Computed values

With r2SCAN meta-GGA, we obtain for the fcc Ir(111) / 7 atomic planes of bcc W(110) / fcc Ir(111) junction (listed from the bottom up, matched at 15:14:15 surface cells, strained by up to 1.8%, each crystal's close-packed rows turned from the last one's by 11° then 11°, the two leads twinned) (remark: an idealized interface) a net Bader charge per area of the lower Ir of -5.2 e/nm², a net Bader charge per area of the W of 10.3 e/nm² and a net Bader charge per area of the upper Ir of -5.1 e/nm².

Calculations on the fcc Ir(111) – a-TaN – fcc Ir(111) junction, a-TaN melt-quenched and about 5 Å thick (lowest total energy among 3 small samples, order bottom to top, close-packed directions parallel, twinned leads) with r2SCAN meta-GGA (remark: a learned potential made the glass) yield a net Bader charge per area of the lower Ir of -5.8 e/nm², a net Bader charge per area of the TaN of 11.5 e/nm² and a net Bader charge per area of the upper Ir of -5.6 e/nm².